Computed values

DFT (r2SCAN) gives LiScO₂ (lithium scandate) [R3̄m, No. 166] a formation energy of -3.20 eV atom⁻¹.
r2SCAN+rVV10 gives MgCd4Se5 [I-4] a κ_ph,a (300 K, r2SCAN BTE) of 4.50 W/(m·K), a phonon thermal conductivity along b at 300 K from r²SCAN Boltzmann transport calculations of 4.50 W/(m·K), a r2SCAN BTE lattice thermal conductivity along c at 300 K of 3.78 W/(m·K), a thermal-conductivity-weighted median phonon mean free path at 300 K from r2SCAN BTE calculations of 173.2 nm, an isotopically pure average lattice thermal conductivity at 300 K (r2SCAN, BTE) of 4.31 W/(m·K) and a relative weight of four-phonon processes in the scattering of heat-conducting phonons at 300 K (r2SCAN Boltzmann transport) of 22.4 %.
DFT (r2SCAN) predicts that K2NiF4-type AlNdCaO₄ [I4mm, No. 107] has an elastic shear modulus of 103 GPa and an elastic modulus of 258 GPa.
DFT (r2SCAN) predicts that Ni₄Nb [Imma, No. 74] has a photon-energy span of the hyperbolic band of 0.00 eV, a C* value in CIELAB colour space of 2, a lightness index L* of 85, a CIELAB red–green component of -2, a CIELAB yellow-blue coordinate b* of 2 and a lowest principal plasma energy of 1.54 eV.
hybrid DFT (HSE06) gives In₃CuSe₅ [P1, No. 1] a computed band gap of 1.18 eV. Experimentally, In3CuSe5 (phase not stated) has a band gap of 1.23 eV.
OFR2 predicts that GaAg₄ [I4/m, No. 87] has a net spin moment of 0.00 μ_B/atom.
hybrid DFT (HSE06) gives GdAgTe2 [P-421m] a computed min. direct gap of 1.55 eV.
r2SCAN+rVV10 predicts that Bi₃Ni₂ [R3̄c, No. 167] has a volume per atom of 21.8 Å³/atom.
G0W0 from r2SCAN gives wurtzite magnesium sulfide [P6₃mc, No. 186] a computed G0W0 band gap to which the spectrum is shifted of 5.60 eV and a computed E_g^QP (G₀W₀) of 5.60 eV.
hybrid DFT (HSE06) gives Li3LaSb2 [P-3m1] a computed min. direct gap of 1.11 eV, a density of 4.87 g cm⁻³ and an energy relative to competing phases of -34 meV atom⁻¹.
r2SCAN+rVV10 gives Sn₄Bi₂Se₇ [C2/m, No. 12] a net spin moment of 0.00 μ_B/atom.
G0W0 from r2SCAN, before the exciton gives KNa2BN2 [I4/mmm] a one-shot GW bandgap before subtracting the exciton binding energy of 4.24 eV.
hybrid DFT (HSE06) predicts that monoclinic hafnium oxide has a highest principal lattice thermal conductivity at 300 K from the Peierls–Boltzmann equation with the HSE06 hybrid functional of 13.19 W/(m·K).
DFT (r2SCAN) gives AlZnON [Pna2₁, No. 33] (temperature: 300) a lattice thermal conductivity along the most conductive direction at 300 K (BTE, r2SCAN) of 20.00 W/(m·K), an isotopically pure average lattice thermal conductivity at 300 K (r2SCAN, BTE) of 17.39 W/(m·K), a relative weight of four-phonon processes in the scattering of heat-conducting phonons at 300 K (r2SCAN Boltzmann transport) of 7.7 %, a thermal-conductivity-weighted median phonon mean free path at 300 K from r2SCAN BTE calculations of 201.5 nm, a κ_ph,a (300 K, r2SCAN BTE) of 15.20 W/(m·K) and a phonon thermal conductivity along b at 300 K from r²SCAN Boltzmann transport calculations of 15.98 W/(m·K).
G0W0 from r2SCAN gives KTlO2 [P63/mmc] a lowest direct r2SCAN+G0W0 bandgap of 2.22 eV and a ΔE_g (direct minus fundamental, G0W0 from r²SCAN) of 0.00 eV.
hybrid DFT (HSE06) gives CaCd3O4 [Cmmm] a net spin moment of 0.00 μ_B/atom.
DFT (r2SCAN) predicts that Hf₃Y₅N₈ [R3̄m, No. 166] has a formation energy of -1.97 eV atom⁻¹.
r2SCAN, without spin-orbit coupling, at 300 K gives BeAs₂ [I4₁22, No. 98] a conduction-band density of states effective mass of 2.46 m0 and a hole DOS mass of 0.59 m0.
HSE06, on the structure from r2SCAN+U, of the electrons alone, at long wavelengths gives MnMgBi₂O₆ [C2/c, No. 15] an optical refractive index of 2.477 and an optical birefringence of 0.101.
DFT (r2SCAN) gives PdFe₅ [P4/mmm, No. 123] a volume per atom of 12.4 Å³/atom.
an optimally tuned hybrid (PBE-based, with a spin-orbit correction) predicts that Zr₂Ba₃O₇ [I4/mmm, No. 139] has a computed energy difference ΔE_g between the smallest direct and fundamental band gaps using the optimally tuned (OT) hybrid of 0.12 eV.
r2SCAN+rVV10 gives BaBi2O6 [P-31m] a computed band gap of 1.92 eV. Measurements on BaBi2O6 (P-31m) find a band gap of 1.93 eV (PbSb2O6 type).
hybrid DFT (HSE06) predicts that wurtzite beryllium telluride [P6₃mc, No. 186] has a volume per atom of 22.3 Å³/atom.
r2SCAN+rVV10 gives Pb₄NaS₅ [I4/m, No. 87] a computed band gap of 0.00 eV.
r2SCAN+rVV10 gives ScNi4In [F-43m] a formation energy of -0.41 eV atom⁻¹.
DFT (r2SCAN) gives Ru₃V₂Si [Cmmm, No. 65] a formation energy of -0.52 eV atom⁻¹.
DFT (r2SCAN) predicts that YInO₃ (yttrium indium oxide) [P6₃cm, No. 185] has an ion-clamped dielectric constant (r²SCAN) of 4.05.
DFT (r2SCAN) predicts that Al₂Ba₃Ge₃ [Cmcm, No. 63] has a compression modulus of 33 GPa.
DFT (r2SCAN) predicts that a (1 5 0)-oriented surface of CuHf₂Si₄ [Cmcm, No. 63] has a work function Φ of 4.61 eV.
B3LYP gives MgBaO₂ [P3₁21, No. 152] a high-frequency relative permittivity of 3.18, a lowest Γ-point optical vibrational wavenumber of 84 cm-1 and a maximum zone-center phonon frequency with LO-TO splitting of 651 cm-1.
isotropic Eliashberg theory in r2SCAN predicts that NbThC₂ [R3̄m, No. 166] has a superconducting critical temperature T_c (isotropic Migdal–Eliashberg, r2SCAN) of 9.0 K.
DFT (r2SCAN) gives Mg2Pd2Ga [C2/c] a net spin moment of 0.00 μ_B/atom.